At the LDA level, a 2D sheet of orthorhombic lead iodide (Cmce) (3 layers thick) shows a CBM depth below vacuum of 4.22 eV. At the PBEsol level, a H_O center (3-fold site) in monoclinic zirconia (1 in every 16 substituted) shows a lattice parameter a of 5.132 Å, a unit-cell parameter b of 5.201 Å, a unit-cell edge length c of 5.307 Å, a mean dopant–neighbour distance over the 3 closest atoms of 2.131 Å and a change in cell volume per atom of -0.137 %. According to HSE06@PBE, a sheet of BiSbSeTe2 (C2/m) (2 layers) has a computed E_gap of 0.69 eV. At the PBE level, Sc2GaAl (Cmmm) shows a mean atomic volume of 19.2 Å³/atom. According to PBE+D3(BJ), a B_Be center in α-beryllium bromide (10% B doping) has a total spin magnetic moment of the cell of 0.999 μB and a max. atomic spin moment ms of 0.325 μB. At the LDA level, monoclinic Ta3NbO10 (Pm) shows a formation energy per atom of -2.97 eV/atom. At the PET-MAD-S 1.6 (machine-learned potential) level, rhombohedral ZrTaB2 (R-3m) shows a Hill-averaged shear modulus GH of 119.2 GPa, a Young's modulus (Voigt–Reuss–Hill average) of 291.7 GPa, a c11 of 321.2 GPa, a c12 of 84.61 GPa, a c13 of 114.5 GPa and a c33 of 312.3 GPa. At the PET-OMat-S (machine-learned potential) level, orthorhombic CoNi3B2 (Fmm2) (remark: without LO-TO splitting) shows a highest Γ-point phonon frequency of 492 cm⁻¹. According to PBEsol, orthorhombic ScInN2 (Pmm2) has an ε(0) of 45.5. According to PBE, the (100) surface of Si2CGe (Pmn21) (4.9 Å film) has a density of states N(E) averaged over approximately EF ± 0.2 eV of 0.395 states/eV per atom. Experiment gives bulk MgO (magnesia, Fm-3m) a band gap of 7.8 eV. According to PBEsol, the (11-20) surface of h-MgO (P63/mmc) (8.7 Å film) has a computed minimum direct band gap of 3.051 eV. According to PET-MAD-S 1.6 (machine-learned potential), TaMoC2 (P-6m2) has a mean atomic volume of 11.0 Å³/atom. According to AM05, rhombohedral GeSb2Se4 (R3m) (remark: doubtful: it includes the strain energy of another functional's geometry) has a formation energy per atom of -0.22 eV/atom. At the PBEsol level, Ti4SnGeO12 (C222) shows a density ρ of 2.678 g cm⁻³, a mean nearest-neighbour distance of 1.792 Å, a lattice parameter a of 5.705 Å, a unit-cell parameter b of 9.902 Å, a unit-cell edge length c of 12.62 Å and a mean Sn–neighbor distance (4 nearest neighbors) of 1.933 Å. According to PBE, tetragonal Ni12Ge2AlSi (I4/mmm) has a magnetization M of 0.03 μB per atom. According to PBEsol, a neutral Li interstitial in zinc-blende ZnSe (F-43m) (32-atom cell, Zn-rich) has a defect formation energy of 0.63 eV. According to PET-OMAD-S (machine-learned potential), monoclinic GaAl5As5P (Pm) has a mean atomic volume of 22.4 Å³/atom. At the PBEsol level, a Pb_Ba center (site 3 of 3) in hexagonal Ba4Nb2O9 (P6_3/m) (1 in every 8 substituted) shows a substitution energy of 3.70 eV. According to PBEsol, the (100) surface of BaSeS3 (P21/m) (16.3 Å film) has a surface energy per unit area of 0.32 J m⁻². According to PBE, a neutral O_i center in tetragonal spinel manganese(II,III) oxide (28-atom simulation cell) (remark: not the ground state) has a maximum host-atom displacement of 0.633 Å. According to PBE+D3(BJ), a sheet of PbSnI4 (P2/m) (3 layers) has a cleaving energy of 0.21 J m⁻². According to LDA, AuHg3SO (Pmm2) (remark: doubtful) has a density of states N(E) averaged over approximately EF ± 0.4 eV of 0.374 states/eV per atom. At the PBE level, the (100) surface of GaAl5 (C2/m) (6.0 Å film) shows a WF of 4.21 eV. According to PBE, a (0 0 1) slab of B20 ruthenium monosilicide (4.7 Å slab) has a surface energy per unit area of 1.96 J m⁻². At the r²SCAN level, In2ScAlO6 (R3) shows a mean atomic volume of 11.2 Å³/atom. At the LDA level, a Cl_S center (site 3 of 5) in monoclinic Mo3S5Se (Cm) (20% Cl doping) (remark: doubtful) shows a total spin magnetic moment of the cell of 0.000 μB and a max. atomic spin moment ms of 0.000 μB. According to WC+SOC, a (1 1 1) slab of cubic gold (Fm-3m) (18.8 Å slab) has a density of states N(E) averaged over approximately EF ± 0.2 eV of 0.311 states/eV per atom. According to PBE, orthorhombic Pb4SnSeTe3S (Imm2) has a mean S–neighbor distance (6 nearest neighbors) of 3.078 Å. At the PBE level, a (1 1 0) slab of cubic aluminum phosphide (15.6 Å slab) shows a surface energy per unit area of 0.90 J m⁻². According to SevenNet-0 (machine-learned potential), a (1 1 0) slab of cubic CsKSe (F-43m) (8.5 Å slab) has a surface energy per unit area of 0.16 J m⁻². At the PBEsol level, a (11-20) slab of trigonal InAlNSb (P3m1) (5.8 Å slab) shows a surface energy per unit area of 0.42 J m⁻². At the PET-OMat-S (machine-learned potential) level, Mo4S2AsTe5 (P3m1) (far pair) (remark: doubtful: it includes the strain energy of another functional's geometry) shows a pair interaction energy (negative = attractive) of 0.102 eV.